Calculated properties

[r2SCAN ΔSCF on r2SCAN+rVV10 geometries] clean Mo(110) surface, Si atom (bonded to 4 O, and to Mo of the surface) of intact adsorbed Si(OEt)4, θ = 0.89 nm⁻² (remark: not checked against measurements; partly dissociated, with a bond stretched by over 18%): core-level Si 2p3/2 binding-energy shift (relative to Si bonded to 4 O in gaseous Si(OEt)4, after adding the adsorbate-free surface's work function) = -1.30 eV, initial-state part of the Si 2p3/2 shift (relative to Si bonded to 4 O in gaseous Si(OEt)4, after adding the adsorbate-free surface's work function) = 1.68 eV, final-state (screening) part of the Si 2p3/2 shift (relative to Si bonded to 4 O in gaseous Si(OEt)4, after adding the adsorbate-free surface's work function) = -2.98 eV